Calculated properties

| compound | space group | system | functional | remark | result |
|---|---|---|---|---|---|
| Bi<sub>3</sub>CuSiSe<sub>7</sub> | P6<sub>3</sub> | - | PBEsol | - | theoretical E<sub>g</sub> (direct) 1.092 eV |
| D1a WNi<sub>4</sub> | - | - | HSE12s | - | electronic density of states near the Fermi level (within about 0.2 eV) 0.528 states/eV per atom |
| RbPrSe2 | R-3m | at 2 GPa | r2SCAN | - | magnetization M 0.50 μB/atom |
| intermetallic Pt<sub>4</sub>Ni<sub>5</sub> | C2/m | no spin | r2SCAN | doubtful: it includes the strain energy of another functional's geometry | relative energy E<sub>rel</sub> (FM-initialized state taken as zero) 124.1 meV per Ni atom |
| IrSeSO<sub>8</sub> | Cm | - | LDA | - | magnetization M 0.09 μB/atom |
| Zr5TaRu8Ga2 | P2/m | +1.6% biaxial strain in the (100) plane | HISS | - | theoretical energy band gap 0.00 eV |
| intermetallic VPd<sub>4</sub>Au<sub>3</sub> | Fmmm | - | PBEsol | - | atomic volume 15.2 Å³/atom |
| intermetallic MnRu<sub>2</sub>In<sub>3</sub> | P4/mmm | - | MS1 | - | magnetization M 0.60 μB/atom |